Computed values

Q: What does r2SCAN-D4/SMD//B3LYP-D4 give for HBr attack on a Cd(OH)(H₂O)₂-TeH cluster representing CdTe with Cd–Te bond rupture in aqueous medium (3 additional explicit water molecules, 1 M preassociated etchant, incoming ligand binds to the metal first) (remark: this method missed its lab check; a structure keeps a stray imaginary mode; includes the metal's uptake of water; the metal may hold too few waters)?
A: The G_rel of the reactant complex (RC) at 25 °C, with the infinitely separated reactants set to zero is -69.0 kJ mol⁻¹, the G_rel of the 1st TS (forming Cd–Br bond, 25 °C, zero at separated reactants) is -56.9 kJ mol⁻¹, the free energy at 25 °C of the intermediate with the bond unbroken and a new non-aqua ligand on the metal centre, relative to the isolated reactants is -86.3 kJ mol⁻¹, the G(TS2) − G(separated reactants), Cd–O forming, Cd–Te breaking, 25 °C is -32.9 kJ mol⁻¹ and the Gibbs energy ΔG of the post-reactive complex relative to the reactants at infinite separation (25 °C) is -41.1 kJ mol⁻¹.

Task: estimate the LC-ωPBE-D3(BJ)/SMD//B3LYP-D4 result for hydrolysis of the B-O bond in B(OH)₂-OSi(OH)₃ (a borosilicate glass cluster model) by water in aqueous solution (in neat water with 2 additional explicit waters, associative route) (remark: this method missed its lab check).
Answer: G_rel of the reactant complex (RC) at 25 °C, with the infinitely separated reactants set to zero 13.8 kJ mol⁻¹, G_rel of the 1st TS (forming B–O bond, 25 °C, zero at separated reactants) 46.3 kJ mol⁻¹, Gibbs free energy of the first intermediate (adduct) relative to the separated reactants at 25 °C 42.4 kJ mol⁻¹, Gibbs free energy of TS2 (3 H transfers) relative to the separated reactants at 25 °C 69.8 kJ mol⁻¹, G(INT2, adduct) − G(separated reactants) at 25 °C 58.6 kJ mol⁻¹ and Int3 adduct free energy vs. free reactants (25 °C) 67.9 kJ mol⁻¹

Q: What does r2SCAN-D4/SMD//B3LYP-D4 give for Si–Si bond cleavage by water in the Si cluster model SiF₃-SiH(SiH₃)₂ in the aqueous phase (in neat water with 3 additional explicit waters, associative route) (remark: this method missed its lab check)?
A: The G_rel of the reactant complex (RC) at 25 °C, with the infinitely separated reactants set to zero is 19.1 kJ mol⁻¹, the G_rel of the 1st TS (forming Si–O bond, 25 °C, zero at separated reactants) is 22.9 kJ mol⁻¹, the Gibbs free energy of the first intermediate (adduct) relative to the separated reactants at 25 °C is 3.3 kJ mol⁻¹, the free energy of the second transition state (formation of the Si–O bond) relative to the isolated reactants at 25 °C is 37.5 kJ mol⁻¹, the G(INT2, adduct) − G(separated reactants) at 25 °C is 22.8 kJ mol⁻¹ and the ΔG(isolated reactants → TS3) at 25 °C with Si-O bond breaking and H transfer in TS3 is 33.1 kJ mol⁻¹.

Task: estimate the PBE0-D3(BJ)/SMD//B3LYP-D4 result for HBr attack on an Al(OH)₂(H₂O)-OAl(OH)₂(H₂O) cluster representing Al₂O₃ with Al–O bond rupture in aqueous medium (reactants plus 3 explicit H2O, preformed etchant complex conc. 1 M, direct non-adduct route) (remark: this method missed its lab check; includes the metal's uptake of water; the metal may hold too few waters; forms with a further bridge, which can be much lower, were left out).
Answer: G_rel of the reactant complex (RC) at 25 °C, with the infinitely separated reactants set to zero -37.2 kJ mol⁻¹ and Gibbs energy ΔG of the post-reactive complex relative to the reactants at infinite separation (25 °C) -8.5 kJ mol⁻¹

Q: What does ωB97M-V/SMD//B3LYP-D4 give for NH₂O⁻-induced Si–C bond scission in Si(OH)F₂–CH₃ (low-k OSG cluster model) in aqueous solution (microsolvated by 3 extra waters, 1 mol/L etchant, associative route) (remark: this method missed its lab check)?
A: The G_rel of the reactant complex (RC) at 25 °C, with the infinitely separated reactants set to zero is -27.2 kJ mol⁻¹, the Gibbs energy of the first transition state relative to the separated reactants (2 Si-O bonds form and H transfer, 25 °C) is 69.5 kJ/mol, the ΔG of the adduct intermediate with respect to the separate reactants at 25 °C is 20.6 kJ mol⁻¹, the Gibbs free energy of TS2 (Si–C bond cleavage with H transfer) relative to the separated reactants at 25 °C is 87.1 kJ mol⁻¹ and the Gibbs energy ΔG of the post-reactive complex relative to the reactants at infinite separation (25 °C) is -127.4 kJ mol⁻¹.

Q: What does PBE0-D3(BJ)/SMD//B3LYP-D4 give for the aqueous oxidation of the Si-Ge bond of SiH(OH)2-GeH3 (a cluster model of SiGe) by H2O2 with NH3 (3 further explicit waters, etchant at 1 mol/L, its parts already together, multistep oxidation) (remark: this method missed its lab check)?
A: The G_rel of the reactant complex (RC) at 25 °C, with the infinitely separated reactants set to zero is 13.6 kJ mol⁻¹, the free energy of TS1 (Si–O formation with H transfer) relative to the isolated reactants at 25 °C is 41.7 kJ mol⁻¹, the ΔG of the adduct intermediate with respect to the separate reactants at 25 °C is 30.2 kJ mol⁻¹, the ΔG of the second saddle point relative to separated reactants, Ge-O bond formation, Si-Ge and O-O bond rupture, 2 H transfers, 25 °C is 42.5 kJ mol⁻¹ and the Gibbs energy ΔG of the post-reactive complex relative to the reactants at infinite separation (25 °C) is -431.6 kJ mol⁻¹.

Q: What does ωB97M-V/C-PCM//B3LYP-D4 give for OH⁻-driven cleavage of the Si-O linkage of Si(OH)₃-OH in water (microsolvated by 4 extra waters, 1 mol/L etchant, associative route) (remark: this method missed its lab check)?
A: The G_rel of the reactant complex (RC) at 25 °C, with the infinitely separated reactants set to zero is -12.3 kJ mol⁻¹, the G_rel of the 1st TS (forming Si–O bond, 25 °C, zero at separated reactants) is 37.2 kJ mol⁻¹, the ΔG of the adduct intermediate with respect to the separate reactants at 25 °C is 9.6 kJ mol⁻¹, the Gibbs free energy of TS2 (Si–O bond cleavage) relative to the separated reactants at 25 °C is 36.0 kJ mol⁻¹ and the Gibbs energy ΔG of the post-reactive complex relative to the reactants at infinite separation (25 °C) is -13.0 kJ mol⁻¹.

Task: estimate the ωB97M-V/C-PCM//B3LYP-D4 result for the cleavage by OH⁻ with N(CH₃)₄⁺ of the Si–O bond of Si(NH₂)(OH)₂–OSiH₃, a silicon oxynitride cluster, in aqueous medium (3 more waters included explicitly, 1 mol dm⁻³ etchant with its components already associated, proceeds associatively) (remark: this method missed its lab check).
Answer: G_rel of the reactant complex (RC) at 25 °C, with the infinitely separated reactants set to zero -20.0 kJ mol⁻¹, G_rel of the 1st TS (forming Si–O bond, 25 °C, zero at separated reactants) 25.7 kJ mol⁻¹, Gibbs free energy of the first intermediate (adduct) relative to the separated reactants at 25 °C -1.4 kJ mol⁻¹, Gibbs free energy of the second transition state (H transfer) relative to the separated reactants at 25 °C 9.3 kJ mol⁻¹, G(INT2, adduct) − G(separated reactants) at 25 °C -6.6 kJ mol⁻¹ and Int3 adduct free energy vs. free reactants (25 °C) -9.7 kJ mol⁻¹

Q: What does PBE0-D3(BJ)/SMD//B3LYP-D4 give for the aqueous cleavage of the Zn-O bond of Zn(OH)(H2O)2-OGa(OH)2(H2O) (a cluster model of an oxide of In, Ga, Zn or Sn, such as IGZO or ITO) by H2O2 (keeping its O-O bond) (microsolvated by 3 extra waters, 1 mol/L etchant, metal binds the entering ligand first) (remark: this method missed its lab check; includes the metal's uptake of water; the metal may hold too few waters; forms with a further bridge, which can be much lower, were left out)?
A: The G_rel of the reactant complex (RC) at 25 °C, with the infinitely separated reactants set to zero is -2.6 kJ mol⁻¹.

Task: estimate the ωB97M-V/SMD//B3LYP-D4 result for the attack of HF₂⁻, accompanied by NH₄⁺, that cleaves the Si–Ge bond of Si(OH)₃-GeH₃ (a molecular model of SiGe) in water (3 more waters included explicitly, 1 mol dm⁻³ etchant with its components already associated, proceeds associatively) (remark: this method missed its lab check).
Answer: G_rel of the reactant complex (RC) at 25 °C, with the infinitely separated reactants set to zero 10.1 kJ mol⁻¹, G_rel of the 1st TS (forming Si–F bond, 25 °C, zero at separated reactants) 41.5 kJ mol⁻¹, Gibbs free energy of the first intermediate (adduct) relative to the separated reactants at 25 °C 33.5 kJ mol⁻¹, Gibbs free energy of TS2 (Si–Ge bond cleavage) relative to the separated reactants at 25 °C 39.5 kJ mol⁻¹, Gibbs free energy change at 25 °C from the separated reactants to the second intermediate, with the bond broken and a new group bonded to the central atom 20.3 kJ mol⁻¹ and ΔG(separated reactants → TS3) at 25 °C with 2 H transfers in TS3 31.8 kJ mol⁻¹

Q: What does DLPNO-CCSD(T)/CBS//B3LYP-D4 plus ωB97M-V/SMD solvation give for Si–Si bond cleavage by water in the Si cluster model Si(OH)₃-SiH₂SiH₃ in the aqueous phase (in neat water with 3 additional explicit waters, associative route) (remark: this method missed its lab check)?
A: The G_rel of the reactant complex (RC) at 25 °C, with the infinitely separated reactants set to zero is 10.8 kJ mol⁻¹, the Gibbs free energy of the first intermediate (adduct) relative to the separated reactants at 25 °C is 55.6 kJ mol⁻¹, the TS2 free energy referenced to the infinitely separated reactants (Si–Si bond rupture and H transfer, 25 °C) is 102.8 kJ mol⁻¹, the Gibbs free energy change at 25 °C from the separated reactants to the second intermediate, with the bond broken and a new group bonded to the central atom is 69.3 kJ mol⁻¹, the ΔG(separated reactants → TS3) at 25 °C with 2 H transfers in TS3 is 77.7 kJ mol⁻¹ and the Gibbs energy ΔG of the post-reactive complex relative to the reactants at infinite separation (25 °C) is -86.9 kJ mol⁻¹.

Task: estimate the ωB97M-V/C-PCM//B3LYP-D4 result for the aqueous cleavage of the Ge-N bond of Ge(OH)3-NHGeH3 (a cluster model of germanium oxynitride) by water (in neat water with 3 additional explicit waters, associative route) (remark: this method missed its lab check).
Answer: G_rel of the reactant complex (RC) at 25 °C, with the infinitely separated reactants set to zero 16.5 kJ mol⁻¹, G(TS1) − ΣG(isolated reactants) at 25 °C (Ge–O bond formation and 2 H transfers) 57.0 kJ mol⁻¹, ΔG of the adduct intermediate with respect to the separate reactants at 25 °C 6.5 kJ mol⁻¹, Gibbs free energy of TS2 (Ge–N bond cleavage) relative to the separated reactants at 25 °C 17.1 kJ mol⁻¹ and Gibbs energy ΔG of the post-reactive complex relative to the reactants at infinite separation (25 °C) 18.9 kJ mol⁻¹

Task: estimate the LC-ωPBE-D3(BJ)/SMD//B3LYP-D4 result for the aqueous cleavage of the Si-N bond of SiF3-N(CH3)SiH3 (a cluster model of SiCN) by water (3 further explicit waters, in pure water, associative path) (remark: this method missed its lab check).
Answer: G_rel of the reactant complex (RC) at 25 °C, with the infinitely separated reactants set to zero 25.1 kJ mol⁻¹, G_rel of the 1st TS (forming Si–O bond, 25 °C, zero at separated reactants) 41.1 kJ mol⁻¹, Gibbs free energy of the first intermediate (adduct) relative to the separated reactants at 25 °C 10.7 kJ mol⁻¹, Gibbs free energy of the second transition state (H transfer) relative to the separated reactants at 25 °C 39.0 kJ mol⁻¹, G(INT2, adduct) − G(separated reactants) at 25 °C -25.7 kJ mol⁻¹ and Gibbs energy ΔG of the post-reactive complex relative to the reactants at infinite separation (25 °C) -65.1 kJ mol⁻¹

Q: What does ωB97M-V/C-PCM//B3LYP-D4 give for the aqueous cleavage of the Si-N bond of Si(NH2)3-NH2 (a cluster model of silicon nitride) by HF2⁻ (4 further explicit waters, etchant at 1 mol/L, associative path) (remark: this method missed its lab check)?
A: The G_rel of the reactant complex (RC) at 25 °C, with the infinitely separated reactants set to zero is 28.4 kJ mol⁻¹, the G_rel of the 1st TS (forming Si–F bond, 25 °C, zero at separated reactants) is 51.3 kJ mol⁻¹, the ΔG of the adduct intermediate with respect to the separate reactants at 25 °C is -12.3 kJ mol⁻¹, the Gibbs free energy of TS2 (Si–N bond cleavage) relative to the separated reactants at 25 °C is 9.0 kJ mol⁻¹ and the Gibbs energy ΔG of the post-reactive complex relative to the reactants at infinite separation (25 °C) is -64.6 kJ mol⁻¹.

Task: estimate the ωB97M-V/C-PCM//B3LYP-D4 result for the scission of the Si-N bond of Si(NHSiH₃)(OH)₂-NHSiH₃ (a Si3N4 model cluster) by H₂F₃⁻ in aqueous solution (microsolvated by 3 extra waters, 1 mol/L etchant, associative route) (remark: this method missed its lab check).
Answer: G_rel of the reactant complex (RC) at 25 °C, with the infinitely separated reactants set to zero 15.7 kJ mol⁻¹, free energy of TS1 (Si–F formation with H transfer) relative to the isolated reactants at 25 °C 58.9 kJ mol⁻¹, ΔG of the adduct intermediate with respect to the separate reactants at 25 °C -4.6 kJ mol⁻¹, Gibbs free energy of TS2 (Si–N bond cleavage) relative to the separated reactants at 25 °C 2.8 kJ mol⁻¹ and Gibbs energy ΔG of the post-reactive complex relative to the reactants at infinite separation (25 °C) -37.7 kJ mol⁻¹

Task: estimate the ωB97M-V/SMD//B3LYP-D4 result for the scission of the Si-N bond of SiF₃-N(SiH₃)₂ (a Si3N4 model cluster) by HF₂⁻ in aqueous solution (microsolvated by 4 extra waters, 1 mol/L etchant, associative route) (remark: this method missed its lab check).
Answer: G_rel of the reactant complex (RC) at 25 °C, with the infinitely separated reactants set to zero 21.8 kJ mol⁻¹, G_rel of the 1st TS (forming Si–F bond, 25 °C, zero at separated reactants) 23.0 kJ mol⁻¹, Gibbs free energy of the first intermediate (adduct) relative to the separated reactants at 25 °C -26.7 kJ mol⁻¹, free energy of the second transition state (Si–F bond formation and hydrogen transfer) with respect to the isolated reactants at 25 °C 2.1 kJ mol⁻¹, G(INT2, adduct) − G(separated reactants) at 25 °C -20.3 kJ mol⁻¹ and ΔG(separated reactants → TS3) at 25 °C with 2 H transfers in TS3 -7.9 kJ mol⁻¹